Calculated properties

DFT (r2SCAN) gives Ba3CdO4 [R-3c] a G of 30 GPa and an E of 79 GPa. r²SCAN+rVV10 gives Cs3BiO3 [P213] a G of 8 GPa and an E of 21 GPa. DFT (r2SCAN) predicts that Ni9O10 [P-1] has a G of 94 GPa and an E of 243 GPa. DFT (r2SCAN) predicts that KNb7O9 [P4/mmm] has a G of 119 GPa and an E of 300 GPa. DFT (PBEsol) gives IrAl3 [P63/mmc] a G of 52 GPa and an E of 140 GPa. r²SCAN+U predicts that NaV2O4 [Pmmn] has a G of 43 GPa and an E of 110 GPa. r²SCAN+rVV10 predicts that Y2SiP [Cmcm] has a G of 61 GPa and an E of 150 GPa. DFT (r2SCAN) predicts that Y2MgN [Cmcm] (without spin polarization) has a G of 37.7 GPa and an E of 96.2 GPa. DFT (r2SCAN) gives DyCd2 [P6/mmm] a G of 35 GPa and an E of 88 GPa. r²SCAN+rVV10 gives CaRhP [Pnma] a G of 56 GPa and an E of 138 GPa. DFT (r2SCAN) predicts that Sr3Al2O6 [R-3m] has a G of 52 GPa and an E of 135 GPa. r²SCAN+U+rVV10 gives MgTiF6 [R-3] a G of 35 GPa and an E of 72 GPa.